When a Zn atom (neighbours O at 1.96, 2.00 and 2.04 Å; H at 1.59 Å; nearest metal Zn at 2.72 Å; 1.59 Å from the defect) at an O vacancy with one H 3.5 Å away (charge -1; as H on metal; the missing O was bonded to 1 In and 3 Zn; the metals nearest to the vacant site are In at 1.6 Å, Zn at 1.9 Å, Zn at 2.6 Å, Zn at 2.6 Å and Zn at 3.0 Å) in amorphous indium-zinc oxide (1:5 In:Zn) is calculated with HSE06 on r2SCAN geometries (remark: such values missed their lab check; a learned potential made the glass; metals trap two of the electrons, and in HSE06 such forms are almost never as stable as charge +1; includes a lasting rearrangement of the glass), the ⁶⁷Zn quadrupole coupling C_Q (eQV_zz/h) is 24.5 MHz and the asymmetry parameter of the nuclear quadrupole interaction is 0.79.
When an F atom (in C5HF6O2; bonded to C; one of 6 alike) of reacted hexafluoroacetylacetone (enol) (split into C5HF6O2 (on In and Zn) and H (on O)) on clean surface of InGaZnO4 in the amorphous phase (coverage 0.86 per nm²) is calculated with r2SCAN ΔSCF on r2SCAN+rVV10 geometries (remark: not checked against measurements; one small patch, and a learned potential made the glass; other products may be lower), the F 1s binding energy shift with respect to F bonded to C in Hhfac vapor, average of 6 like atoms is -0.73 eV, the initial-state part of the F 1s shift (relative to F bonded to C in gaseous Hhfac, a mean over 6 such atoms) is 0.38 eV and the final-state (screening) part of the F 1s shift (relative to F bonded to C in gaseous Hhfac, a mean over 6 such atoms) is -1.11 eV.
We ran LAK with a full core hole on r2SCAN geometries on an O atom (neighbours Ga at 1.98 Å (which has 6 O), In at 2.10 Å (6 O), In at 2.14 Å (6 O)) in amorphous indium-gallium oxide (2:1 In:Ga) (defect-free, quenched sample 2, 1 eV broadening, energy scale calibrated to ZnO's measured peak) (remark: not checked against measurements; a learned potential made the glass) and found that its X-ray absorption cross-section σ at O K-edge peak 1 of 4 is 0.83 Mb, its σ_abs at O K-edge peak 2 of 4 is 0.99 Mb, its maximum cross-section of the 3rd of 4 peaks in the O K-edge absorption spectrum is 0.58 Mb and its σ_peak (O K-edge, peak 4 of 4) is 0.39 Mb.
When CH3CH(CH3)OH(ads) → CH3CH(CH2)OH(ads) + H(ads) on Ir(111) at a PF3 precoverage of 2.9 nm⁻² (1.03 nm² cell) is calculated with harmonic transition-state theory on RPBE//rev-vdW-DF2 (remark: may be too fast, as any rise to the separated fragments isn't counted), the log10 of the forward rate coefficient in s⁻¹ at 200 °C is 1.4, the log10 of the forward rate coefficient in s⁻¹ at 300 °C is 3.2 and the log10 of the forward rate coefficient in s⁻¹ at 400 °C is 4.5.
When a Zn atom (bonded to 4 O at 1.90 to 2.02 Å) in amorphous Ga-Zn oxide (Ga:Zn = 2:1) (defect-free, quenched sample 4) is calculated with HSE06 on r2SCAN geometries (remark: such values missed their lab check; a learned potential made the glass), the ⁶⁷Zn quadrupole coupling C_Q (eQV_zz/h) is 12.4 MHz.
When Au on Si's site in 3C-SiC (F-43m) (in its lowest form at each charge) is calculated with r2SCAN meta-GGA (remark: the spin is unsure; not checked against measurements), the (0/+) defect level above the top of the valence band is 0.34 eV, the ∂(ε(+1/0) − E_VBM)/∂P is 4 meV/GPa and the pressure dependence of the (+1/0) level depth below EC, d(EC − ET)/dP is -7 meV/GPa.
When the [MoO3(C6H5O3)(OH)]²⁻ dianion in the aqueous phase (octahedral, singlet, ligand bound by 1 carbonyl O and 1 phenolic O; ligand, in any protonation state: maltolate) is calculated with B3LYP-D4/C-PCM with 12 explicit outer waters, the average bond distance between Mo and the ligand's phenolic O is 2.153 Å, the mean Mo–O(carbonyl) bond length is 2.311 Å, the average molybdenum–oxo bond length is 1.763 Å, the mean Mo–O(hydroxo) distance is 2.118 Å, the number of hydrogen bonds donated to outer-sphere water molecules is 1 and the total number of HBs accepted from the outer solvating waters is 8.
We ran r2SCAN ΔSCF on r2SCAN+rVV10 geometries on a Br atom (bonded to O and Zr of the surface) of reacted Br2 (split into Br (on Zr) and Br (on O and Zr)) on clean m-ZrO2(-111) (coverage 0.75 per nm²) (remark: its lab check passed, but had no case like this; other products may be lower; less sure, as electrons probably drifted into a level that the hole pulls down) and found that its Br 3d5/2 binding energy (referenced to the vacuum level of the adsorbate-free surface, calibrated to one measured line) is 75.74 eV.